Computed values

crystal	symmetry	case	theory	remark	result
monoclinic ZrO2	P21/c	Sc on Zr's site next to Ta on Zr's site, charge +1, spin 1/2, about C1 symmetry, nucleus: Sc with 7 O at 2.06 to 2.27 Å, part of the defect, 2.14 Å from the atom with the most spin	HSE06	not checked against measurements	quadrupole coupling eQVzz/h of ⁴⁵Sc -5.52 MHz; field-gradient asymmetry η 0.34
interstitial H near the interface of SiO2 on the polar faces of 4H-SiC (model 3)	-	3.1 Å into the amorphous SiO2 from interface 1, the Si face, (0001), of 4H-SiC against SiO2, bonded to 1 O at charge +1, bonded to 1 Si at charge -1	TASK	one site in one model; its depth differs with its charge; the same calculation in HSE06 missed its lab check	transition level above valence band of 4H-SiC (+1/-1) 1.29 eV
breaking of the Sn-O bond in a cluster model of SnO, Sn(OH)-OSnOH, by aqueous H2O2 along a pathway that preserves the latter's O-O bond	-	3 further explicit waters, etchant at 1 mol/L, a path on which the metal first binds the new group	B3LYP-D4/C-PCM	this method missed its lab check; the metal has fewer neighbors than in many solids, so may react far more easily than its film; the metal may hold too few waters; ωB97M-V's barriers on metals are below measured ones; forms with a further bridge, which can be much lower, were left out	Gibbs energy rise at 25 °C (between the two points that set ωB97M-V's barrier) 41.2 kJ/mol
amorphous In-Ga-Zn oxide (In:Ga:Zn = 4:1:1)	-	In atom (with a share of the trapped electrons; neighbours O at 2.10, 2.16, 2.21 and 2.27 Å; nearest metal Ga at 2.73 Å; 1.8 Å from the defect) at an O vacancy (charge 0; the missing O was bonded to 2 In and 1 Ga; nearest metals Ga at 1.6 Å, In at 1.8 Å, In at 2.5 Å, In at 3.3 Å and In at 3.5 Å)	LAK on r²SCAN geometries	such values missed their lab check, which had only other elements; a learned potential made the glass	quadrupole coupling C_Q of ¹¹⁵In 160 MHz; field-gradient asymmetry η 0.82
cubic indium(III) phosphide	F-43m	Pt_In center, charge +1, spin 1, about Cs symmetry, nucleus: In with 4 P at 2.55 to 2.60 Å, 4.13 Å from the atom with the most spin, mean of 2 alike	HSE06	the ground state is unsure; rough, as it's sensitive to the k-mesh; the isotropic part lacks core polarization	principal ¹¹⁵In hyperfine value (smallest in size) 38.0 MHz; principal ¹¹⁵In hyperfine value (middle in size) 39.0 MHz; principal ¹¹⁵In hyperfine value (largest in size) 56.5 MHz
vanadium-doped β-Ga2O3 (C2/m) at a doping level of 6.3×10²⁰ cm⁻³ (1.67% of the gallium sites)	-	periodic array of neutral dopants, site beside 6 O, at the undoped r2SCAN lattice, no spin-orbit coupling	LAK on r²SCAN geometries	not checked against measurements	calculated mean energy of the second-lowest majority-spin impurity band in the gap (above the valence band edge) 2.23 eV; calculated bottom of the second-lowest majority-spin impurity band in the gap (above the valence band edge) 2.23 eV; calculated top of the second-lowest majority-spin impurity band in the gap (above the valence band edge) 2.24 eV; filling of the second-lowest majority-spin impurity band in the gap 100 %; share on V of the second-lowest majority-spin impurity band in the gap 85 %; share on V's neighbors of the second-lowest majority-spin impurity band in the gap 10 %
trinickel aluminide (Ni3Al)	Pm-3m	L12 structure, in tension along [100], other stresses relaxed	r²SCAN	past the first instability in PBEsol	true tensile stress (at 27.5% tensile strain) 35.7 GPa; true tensile stress (at 30% tensile strain) 36.2 GPa; true tensile stress (at 32.5% tensile strain) 36.1 GPa; true tensile stress (at 35% tensile strain) 35.4 GPa
bare RuAl(110) surface	-	ordered monolayer of the alkyne C12H5F17 (R-C≡CH → RCC* + ½ H2, R = 1H,1H,2H,2H-perfluorodecyl), 2.28 molecules per nm², 2 per cell	r²SCAN+rVV10 on rev-vdW-DF2 geometries	not checked against measurements; r2SCAN+rVV10's magnetism here may be an artefact	reaction energy per molecule (from the uncoated surface and the gas, negative if favourable) -3.10 eV; work function of the uncoated surface 4.82 eV
the reaction Al(C2H5)2(Cp)* → Al(C2H5)(Cp)* + C2H5* on Al/Cu-terminated θ-CuAl2(101)	-	-	r²SCAN+rVV10//rev-vdW-DF2	this method puts whole depositions too far uphill	reaction energy (each species adsorbed separately) -0.33 eV
CO* → C* + O* over Si-terminated NiSi2(111) bearing 15.6 Si adatoms/nm²	-	1.15 nm² cell	rev-vdW-DF2	the barrier may be too high, as the path starts above the reactants' lowest state; the surface itself rearranges	C-O distance in the transition state (breaking bond) 1.89 Å; magnitude of the transition state's imaginary frequency (rigid slab) 385 cm-1; net Bader charge on the adsorbate in the transition state -3.22 e; zero-point correction to the forward barrier 0.01 eV
amorphous In-Ga-Zn oxide (In:Ga:Zn = 4:2:3)	-	Zn atom (neighbours O at 1.93, 2.03, 2.31 and 2.31 Å; H at 1.61 Å; nearest metal In at 3.16 Å; 1.61 Å from the defect) at an O vacancy with one H 3.5 Å away (charge -1; as H on metal; the missing O was bonded to 3 In and 1 Zn; the metals nearest to the vacant site are In at 1.9 Å, In at 2.2 Å, In at 2.2 Å, In at 2.4 Å and Zn at 2.9 Å)	r²SCAN	not checked against measurements; a learned potential made the glass; it may ionize in a larger cell; metals trap two of the electrons, and in HSE06 such forms are almost never as stable as charge +1; without the cell's charged background, about 0.2 eV higher per unit of positive charge; with the core hole its sign may differ	initial-state Zn 1s binding-energy shift (relative to its element's mean in the defect-free film) 0.05 eV; initial-state Zn 1s binding-energy shift (relative to the same atom without the defect) 0.16 eV
zinc-blende GaAs	F-43m	Cr on Ga's site, charge 0, spin 3/2, about C3v symmetry, nucleus: Ga with 4 As at 2.44 to 2.45 Å, 4.1 Å from the atom with the most spin, mean of 3 alike	r²SCAN on HSE06 geometries	-	net spin on the atom (in its Voronoi cell) 0.021 electrons
the aqueous cleavage of the Sc-N bond of Sc(OH)F(H2O)-NHSc(OH)2(H2O) (a cluster model of ScN) by HF with H3O⁺	-	3 further explicit waters, etchant at 1 mol/L, its parts already together, a path on which the metal first binds the new group	ωB97M-V/SMD//B3LYP-D4	this method missed its lab check; the metal has fewer neighbors than in many solids, so may react far more easily than its film; the metal may hold too few waters; ωB97M-V's barriers on metals are below measured ones; forms with a further bridge, which can be much lower, were left out	Gibbs energy barrier at 25 °C (largest rise from the reactants or any minimum reached first) 58.7 kJ/mol; log10 of the Eyring rate per bond in s⁻¹ (25 °C, 1 mol/L of preassociated etchant) 2.5
O vacancy with added SH near the interface of amorphous SiO2 on amorphous InGaZnO4	-	1.3 Å into the amorphous InGaZnO4 from interface 1	TASK	one site in one model; a metastable level in HSE06; the glass itself may hold the carrier; the passivant doesn't stay bonded at the defect; includes a wider rearrangement of the stack; an unsure charge correction; the same calculation in HSE06 missed its lab check	transition level above valence band of amorphous InGaZnO4 (+5/+4) 2.04 eV; transition level above valence band of amorphous InGaZnO4 (+4/+3) 0.04 eV
ZrO2 + 6.25 at.% Ga (cation basis), orthorhombic Pbca, antipolar, with 1.56% of O sites empty to balance the dopant charge	-	clamped to the polar phase's (111) plane at 0% biaxial strain, in its own lowest orientation, one quasi-random Zr30Ga2O63 cell	r²SCAN	not checked against measurements	energy relative to the polar Pca21 film 8.1 meV per formula unit
amorphous In-Zn-O with In:Zn = 1:1	-	In atom (neighbours O at 2.11, 2.15, 2.26 and 2.28 Å; H at 1.76 Å; nearest metal Zn at 3.00 Å; 1.76 Å from the defect) at an O vacancy with one H 4.2 Å away (charge +1; as H on metal; the missing O was bonded to 3 In and 1 Zn; the metals nearest to the vacant site are In at 2.0 Å, In at 2.3 Å, In at 2.5 Å, Zn at 2.6 Å and Zn at 2.6 Å)	LAK ΔSCF on r²SCAN geometries	not checked against measurements; a learned potential made the glass; without the cell's charged background, about 0.2 eV higher per unit of positive charge	core-level In 3d binding-energy shift (relative to its element's mean in the defect-free film) -0.01 eV